Calculated properties

orthorhombic YbMgB₂₄C₄ [Imm2], (101) slab | r2SCAN | surface energy σ 2.5 J/m2